Simulation summary

Formula & Case & Functional & Remark & Result \\
\hline
hydrogen interstitial near the interface between orthorhombic Hf$_{0.5}$Zr$_{0.5}$O$_{2}$(100) and amorphous Al$_{2}$O$_{3}$ & on the a-Al$_{2}$O$_{3}$ side, 2.1 Å from interface 2, bonds: 1 O at charge +1, 1 Al at charge -1 & r2SCAN meta-GGA & one site in one model; a metastable level in HSE06; the same calculation in HSE06 missed its lab check & E(0/-1) − E$_{v}$, orthorhombic Hf$_{0.5}$Zr$_{0.5}$O$_{2}$ 1.46 eV \\
near-interface V_O–F defect in the o-Hf$_{0.5}$Zr$_{0.5}$O$_{2}$(100)/a-SiO$_{2}$ stack & distance from interface 1 into the amorphous SiO$_{2}$: 1.9 Å & TASK & one site in one model; a metastable level in HSE06; the same calculation in HSE06 missed its lab check & E(+1/0) − E$_{v}$, orthorhombic Hf$_{0.5}$Zr$_{0.5}$O$_{2}$ 4.12 eV; E(0/-1) − E$_{v}$, orthorhombic Hf$_{0.5}$Zr$_{0.5}$O$_{2}$ 1.38 eV \\